First-principles data

ordered Hf<sub>0.5</sub>Zr<sub>0.5</sub>S<sub>2</sub>, 2D form, isotropic in-plane strain of +3%
functional: DFT-PBEsol
average in-plane stress (tensile positive): 2.534 N/m

ordered HfSe<sub>0.75</sub>S<sub>1.25</sub>, 2D form, isotropic in-plane strain of -2.4%
functional: DFT-PBEsol
average in-plane stress (tensile positive): -2.529 N/m

GeSSe, 2D form, isotropic in-plane strain of -3%
functional: DFT (LDA)
average in-plane stress (tensile positive): -3.166 N/m

HfS3, sheet, +2.4% biaxial strain in its plane
functional: DFT-r2SCAN
average in-plane stress (tensile positive): 3.028 N/m

WMoO6, sheet, +2.4% biaxial strain in its plane
functional: DFT-PBEsol
remark: doubtful
average in-plane stress (tensile positive): 4.159 N/m

SnSeTe, 2D form, isotropic in-plane strain of +2.4%
functional: DFT-r2SCAN
average in-plane stress (tensile positive): 1.582 N/m

ZnCl<sub>2</sub> (zinc chloride), 2D form, isotropic in-plane strain of -2%
functional: AM05
average in-plane stress (tensile positive): -1.356 N/m